DFT results

* V5Mo [C2/m], (110) surface, 11.0 Å thick film: r²SCAN+rVV10 calculated band gap 0.00 eV
* Pd7Sn8 [P2/m]: LDA (remark: doubtful: it includes the strain energy of another functional's geometry) formation energy -0.46 eV/atom
* Li3SbS3 [R-3], magnesium substituting for antimony (MgSb), 1 out of 4: LDA (remark: doubtful) net spin moment of the cell 0.452 μB, largest spin moment on one atom 0.056 μB
* YSc6GaN8 [Pmm2], As substituting for N (site 4 of 8), 1 in 16: r²SCAN+rVV10+SOC (remark: doubtful: it includes the strain energy of another functional's geometry) substitution energy 4.83 eV